{"compound": "Fe8W3Nb", "space_group": "P3m1, trigonal", "method": "r²SCAN", "magnetisation [T]": 1.52, "spin polarisation at Fermi level [%]": 4}
{"compound": "Sc2Zn16Si", "space_group": "R3m", "method": "r²SCAN", "interband ε2 (3 eV)": 26, "interband ε2 (5 eV)": 5.5}